{"compound": "hydroxylated wurtzite ZnO(0001) (5.6 bridging OH/nm²)", "system": "Zn atom (bonded to 2 C, and to O and 2 Zn of the surface) of intact adsorbed ZnEt2, coverage 0.92 per nm²", "method": "r2SCAN ΔSCF on r2SCAN+rVV10 geometries", "remark": "its lab check passed, but had no case like this; the slab has an unscreened polarization field; the slab's own field lowers the top's lines by roughly 0.2 eV against the substrate's; its calibration, in a metal, may not carry over; at best metastable, as a reacted form is lower; a bond of the surface opens", "Zn 2p3/2 core ionization energy (relative to the vacuum level of the surface with no adsorbate, calibrated using one experimental peak) [eV]": 1025.19}